Formula, Symmetry, System, Functional, Calculated band gap [eV]
Sn3TeSe5, P31m, start: r²SCAN, GW (G₀W₀@r2SCAN), 1.11
Sr2PdTiO6, C2/m, -, HSE06, 2.34